{"formula": "pseudowollastonite-type SrSiO3", "case": "Li_Sr center, 8f (0.09, 0.24, 0.5), growth conditions giving the lowest defect formation energy", "xc": "r²SCAN with HSE06 band edges", "remark": "further charges may be stable", "charge-state 0 formation energy (E_F at the VB maximum) [eV]": 2.21, "charge-state -1 formation energy (E_F at the VB maximum) [eV]": 4.12}
{"formula": "lithium magnesium indium selenide (LiMg2InSe4)", "sg": "Pmn21, #31", "case": "Sn_In center, at the allowed chemical potentials that minimize its formation energy", "xc": "r²SCAN+rVV10 with HSE06 band edges", "charge-state +1 formation energy (E_F at the VB maximum) [eV]": -1.29, "charge-state 0 formation energy (E_F at the VB maximum) [eV]": 0.77, "charge-state -1 formation energy (E_F at the VB maximum) [eV]": 3.22}